DFT results

MgZn2S3 (I-4m2); MS2; directional harmonic mean hole mass ⟨1/mh*⟩⁻¹: 0.506 m_e